| compound | case | theory | remark | result |
|---|---|---|---|---|
| unsupported 6-cation-layer HfO2 (101) slab cleaved from the tetragonal P42/nmc phase | indexed on a 3.6 × 3.6 × 5.2 Å cell, bare, doped with 2 Nd for Hf and 1 O vacancy per 45 Å² cell, dopants in the second cation layer | r2SCAN+rVV10 | not checked against measurements; the doped film is only metastable | mean change on doping in the bond vectors of cation layer 1, counted from the face near the dopants 0.52 Å; mean change on doping in the bond vectors of cation layer 2, counted from the face near the dopants 0.39 Å; mean change on doping in the bond vectors of cation layer 3, counted from the face near the dopants 0.16 Å; mean change on doping in the bond vectors of cation layer 4, counted from the face near the dopants 0.07 Å; mean change on doping in the bond vectors of cation layer 5, counted from the face near the dopants 0.04 Å; mean change on doping in the bond vectors of cation layer 6, counted from the face near the dopants 0.02 Å |
| substrate-free HfO2 film 6 cation layers thick, cut parallel to the (111) plane of the monoclinic P21/c crystal | bare, doped with 1 Si for Hf per 49 Å² cell, dopants in the second cation layer | r2SCAN+rVV10 | not checked against measurements | mean change on doping in the bond vectors of cation layer 1, counted from the face near the dopants 0.27 Å; mean change on doping in the bond vectors of cation layer 2, counted from the face near the dopants 0.34 Å; mean change on doping in the bond vectors of cation layer 3, counted from the face near the dopants 0.13 Å; mean change on doping in the bond vectors of cation layer 4, counted from the face near the dopants 0.05 Å; mean change on doping in the bond vectors of cation layer 5, counted from the face near the dopants 0.03 Å; mean change on doping in the bond vectors of cation layer 6, counted from the face near the dopants 0.01 Å |
| substrate-free HfO2 film 6 cation layers thick, cut parallel to the (-111) plane of the monoclinic P21/c crystal | bare, doped with 1 Ce for Hf per 44 Å² cell, dopants in the outermost cation layer | r2SCAN+rVV10 | not checked against measurements | mean change on doping in the bond vectors of cation layer 1, counted from the face near the dopants 0.15 Å; mean change on doping in the bond vectors of cation layer 2, counted from the face near the dopants 0.03 Å; mean change on doping in the bond vectors of cation layer 3, counted from the face near the dopants 0.01 Å; mean change on doping in the bond vectors of cation layer 4, counted from the face near the dopants 0.01 Å; mean change on doping in the bond vectors of cation layer 5, counted from the face near the dopants 0.01 Å; mean change on doping in the bond vectors of cation layer 6, counted from the face near the dopants 0.00 Å |
| substrate-free HfO2 film 6 cation layers thick, cut parallel to the (-111) plane of the monoclinic P21/c crystal | bare, doped with 1 Al for Hf and 1 interstitial H per 44 Å² cell, dopants in the middle layers | r2SCAN+rVV10 | not checked against measurements | average bond-vector change from doping in the 1-from-surface cation layer, both-face mean 0.03 Å; average bond-vector change from doping in the 2-from-surface cation layer, both-face mean 0.06 Å; average bond-vector change from doping in the 3-from-surface cation layer, both-face mean 0.13 Å |
| a free-standing (-111) film of 6 cation layers cut from monoclinic (P21/c) HfO2 | bare, doped with 1 Be for Hf and 1 O vacancy per 44 Å² cell, dopants in the outermost cation layer | r2SCAN+rVV10 | not checked against measurements | mean change on doping in the bond vectors of cation layer 1, counted from the face near the dopants 0.64 Å; mean change on doping in the bond vectors of cation layer 2, counted from the face near the dopants 0.08 Å; mean change on doping in the bond vectors of cation layer 3, counted from the face near the dopants 0.03 Å; mean change on doping in the bond vectors of cation layer 4, counted from the face near the dopants 0.01 Å; mean change on doping in the bond vectors of cation layer 5, counted from the face near the dopants 0.01 Å; mean change on doping in the bond vectors of cation layer 6, counted from the face near the dopants 0.01 Å |
| a free-standing (010) film of 6 cation layers cut from polar orthorhombic (Pca21) ZrO2 | polar axis c, 2×1 cell, bare, doped with 2 La for Zr and 1 O vacancy per 54 Å² cell, dopants in the middle layers | r2SCAN+rVV10 | not checked against measurements; the doped film is only metastable | average bond-vector change from doping in the 1-from-surface cation layer, both-face mean 0.08 Å; average bond-vector change from doping in the 2-from-surface cation layer, both-face mean 0.25 Å; average bond-vector change from doping in the 3-from-surface cation layer, both-face mean 0.38 Å |